Simulation summary

formula; symmetry; method; average volume per atom [Å3/atom]
LaRuAl4Ge2; P4/mmm; r2SCAN+rVV10; 18.7